Calculated properties

## V_O + N near the interface of a-Al2O3 on bixbyite In2O3(001), in the amorphous Al2O3, 5.2 Å away from interface 1
r²SCAN results
remark: one site in one model; shallow levels aren't counted; the passivant doesn't stay bonded at the defect; includes a wider rearrangement of the stack
stable charge state with the Fermi level at the valence band maximum of bixbyite In2O3: 4 e
stable charge state with the Fermi level at the conduction band minimum of bixbyite In2O3: 0.00 e

## HCOOH adsorbed at the bare (-111) face of monoclinic ZrO2, coverage 0.75 per nm², reacted: split into CHO2 (on Zr) and H (on O), 1 O-H bond opened
r2SCAN+rVV10 results
remark: other products may be lower
reactive adsorption energy from the gas (negative if exothermic): -2.74 eV